Computed values

| Compound | Symmetry | Case | Theory | Remark | Result |
|---|---|---|---|---|---|
| TiNbCGe | R3m | - | PET-MAD-S 1.6 (machine-learned potential) | without LO-TO splitting | top optical phonon 628 cm⁻¹ |
| LiBiSn₂O₆ | R3 | pressure: 8 GPa | PBEsol | - | calculated band gap 2.23 eV |
| Ti₂PtNiSi₂ | Pmn2₁ | under biaxial strain of -0.75% in the (010) plane | BLYP | - | density of states within about 0.4 eV of the Fermi level 0.546 states/eV per atom; energy relative to the unstrained cell 1.533 meV/atom; mean in-plane stress, positive in tension -2.217 GPa |
| Mn₃PtAu₂Sb₃ | P3m1 | - | LDA | doubtful: it includes the strain energy of another functional's geometry | energy of formation 0.22 eV per atom |
| SnSi4C5 | I-4m2 | -1.5% biaxial strain in the (001) plane | PBE | - | lattice constant a 3.140 Å; lattice constant c 22.94 Å; density 4.275 g/cm³; mean distance to the nearest neighbour 1.921 Å; shortest distance from C to its first shell of neighbours 1.885 Å; longest distance from C to its first shell of neighbours 2.126 Å |
| In₄Te₂SeS | P3m1 | P3m1 site ordering, fraction of unlike pairs = 12% | PET-MAD-S 1.6+D3(BJ) (machine-learned potential) | - | energy of formation -0.56 eV per atom |
| HfTiSO | P3m1 | - | SevenNet-0 (machine-learned potential) | - | lowest optical phonon at the zone centre (negative if imaginary) 116.5 cm⁻¹ |
| Ti₂CoCu | P4/mmm | under biaxial strain of +2% in the (100) plane | SevenNet-0 (machine-learned potential) | - | energy relative to the unstrained cell -0.380 meV/atom; mean in-plane stress, positive in tension -0.436 GPa |
| Ni₄GeSi₃ | Pm | same cell size and shape as Pt₄GeSi₃ | PBE | - | mean distance to the nearest neighbour 2.418 Å; mean distance from the Ni site to its 10 nearest neighbours 2.719 Å |
| TaNbN₂ | Pmc2₁ | - | revPBE | doubtful: it includes the strain energy of another functional's geometry | energy of formation -0.85 eV per atom |
| MgHfFe₂Pt₂ | Imm2 | under biaxial strain of -1% in the (001) plane | PBE | - | net moment 0.79 μB per atom |
| As₄Se₄BrClI₂ | - | two-dimensional structure, +2.25% uniaxial strain along the shortest lattice vector, other dimensions fixed | PBE | doubtful: the k-points may have missed a band edge, or a crossing of bands | electron affinity 4.15 eV |
| Sr2Mn2ZnSb3 | I4mm | - | PBEsol | - | net moment 0.77 μB per atom |
| WTiAl₁₀ | P312 | - | PET-OMat-S (machine-learned potential) | without LO-TO splitting | top optical phonon 373 cm⁻¹ |
| Ti₄CrN₅ | Immm | - | PBEsol | - | net moment 0.20 μB per atom |
| In₃GaTe₂Se₂ | Cm | uniaxial strain ∥ [100]: -1.5% | LDA | - | energy relative to the unstrained cell 0.481 meV/atom; uniaxial stress, positive in tension -0.343 GPa |